First-principles data

We ran r²SCAN on a neutral missing Ga atom (V_Ga) (site 2 of 2) in Zn3Ga2Se6 (space group R3) (44-atom supercell) (remark: doubtful: the moment doesn't fit the electron count, so bands are partly filled on this k-mesh) and found that its cell spin magnetic moment is 1.265 Bohr magnetons and its largest atomic spin magnetic moment is 0.293 Bohr magnetons.
When Ca2BiSb (space group R3m) is calculated with GGA-PBEsol, the enthalpy of formation is -0.79 eV atom⁻¹.
We ran r²SCAN on LiRhS2 (space group P-3m1) and found that its Hill shear modulus is 42.45 GPa, its Hill-averaged Young's modulus is 107.4 GPa, its elastic constant C11 is 180.8 GPa, its elastic constant C12 is 59.83 GPa, its elastic constant C13 is 40.40 GPa and its elastic constant C33 is 90.56 GPa.
When I substituting for Se (next to 1 Nb and 2 Zr) in a sheet of Zr2NbSe6 (1 in 18) is calculated with r²SCAN (remark: doubtful: the cells may differ in a second way, such as a distortion that only some of them made, so their differences needn't come from the stated change), the cell length a is 3.727 Å, the cell length b is 19.41 Å and the relative change in area per atom is 1.408 %.